According to LAK on r2SCAN geometries, an O atom (bonded to 1 In, 1 Ga and 1 Zn; 3.28 Å from the defect) at an O vacancy (charge +2; the missing O was bonded to 3 In and 1 Zn; nearest metals In at 2.1 Å, Zn at 2.2 Å, In at 2.4 Å, In at 2.9 Å and Ga at 3.0 Å) in InGaZnO₄ (amorphous) (remark: such values missed their lab check; a learned potential made the glass) has a quadrupole coupling C_Q of ¹⁷O of 4.82 MHz.

According to HSE06 on r2SCAN geometries, an O atom (bonded to 1 In and 2 Ga; 3.23 Å from the defect) at an O vacancy holding one H (charge -1; as H on metal; the missing O was bonded to 1 In and 2 Ga; nearest metals Ga at 1.5 Å, Ga at 1.7 Å, In at 2.7 Å, Zn at 3.1 Å and In at 3.5 Å) in non-crystalline In–Ga–Zn oxide with [In]:[Ga]:[Zn] = 1:3:2 (remark: such values missed their lab check; a learned potential made the glass; metals trap two of the electrons, and in HSE06 such forms are almost never as stable as charge +1) has a quadrupole coupling C_Q of ¹⁷O of 6.29 MHz.

According to HSE06 on r2SCAN geometries, an O atom (bonded to 3 In and 1 Ga at 2.07 to 2.21 Å) in non-crystalline In–Ga–Zn oxide with [In]:[Ga]:[Zn] = 2:1:1 (quenched structure 4, no defects) (remark: such values missed their lab check; a learned potential made the glass) has a quadrupole coupling C_Q of ¹⁷O of 2.99 MHz.